Compound & Space group & System & Theory & Result \\
\hline
CuCNTe & P6$_{3}$mc, hexagonal & - & r2SCAN & direction-averaged hole mass m$_{h}$ (harmonic mean) 0.378 m0 \\
W$_{4}$Nb$_{3}$Mo & Cm, monoclinic & +1.5% biaxial strain parallel to (001) & PBEsol & density of states N(E) averaged over approximately E$_{F}$ ± 0.2 eV 0.484 states/eV per atom; E(ε) − E(0) 9.182 meV per atom; mean biaxial stress (tension positive) 5.965 GPa \\
TiN & P-6m2 & - & MS-B86bl & density of states N(E) averaged over approximately E$_{F}$ ± 0.2 eV 0.466 states/eV per atom; mean Fermi velocity ⟨v$_{F}$⟩ 2.921 10⁵ m/s; spin polarization near E$_{F}$ 41.19 %; largest local magnetic moment (spin contribution) 0.607 μB; energy relative to the rock-salt phase 326.3 meV per atom \\
Sc$_{2}$InGaN$_{4}$ & Cmmm, orthorhombic & +1.2% biaxial strain parallel to (100) & BLYP & theoretical band gap 0.22 eV \\